{"compound": "tetragonal ReGaSi", "space_group": "P4/nmm", "system": "temperature: 300, mass of: Ga, mass: 28.0", "method": "Boltzmann equation in r2SCAN, with Ga's mass set to 28", "relative coherence contribution to the lattice thermal conductivity at 300 K (BTE, r2SCAN, one element's mass changed) [%]": 0.84, "relative weight of four-phonon processes in the scattering of heat-conducting phonons at 300 K after changing the mass of one atomic species (r2SCAN Boltzmann transport) [%]": 2.4, "phonon MFP at 50% κ_L accumulation at 300 K from the r2SCAN BTE with the atomic mass of one element modified [nm]": 47.3, "r2SCAN phonon thermal conductivity in the a direction at 300 K from Boltzmann transport theory with one element's mass artificially altered [W/m·K]": 20.31, "b-axis lattice thermal conductivity at 300 K (BTE, r2SCAN) with the atomic mass of one element changed [W/m·K]": 20.31, "κ_L along c at 300 K (r2SCAN BTE, mass of one atomic species changed) [W/m·K]": 11.79}
{"compound": "fingerite (Cu₁₁V₆O₂₆)", "method": "r2SCAN+U", "Λ_50 (r2SCAN+U phonon BTE, 300 K) [nm]": 21.7, "4-phonon to total scattering rate ratio τ_4ph⁻¹/τ_tot⁻¹ for heat-carrying modes (phonon BTE, r2SCAN+U, 300 K) [%]": 17.3, "r2SCAN+U lattice thermal conductivity at 300 K for a grain size of 50 nm, normalized to the bulk value [%]": 77}
{"compound": "rhombohedral HgSn₂Se₃", "space_group": "R3m", "method": "HSE06", "calculated lowest direct bandgap [eV]": 0.59}
{"compound": "monoclinic LaAsO", "space_group": "C2/m", "method": "r2SCAN", "G-modulus [GPa]": 35, "tensile modulus [GPa]": 92}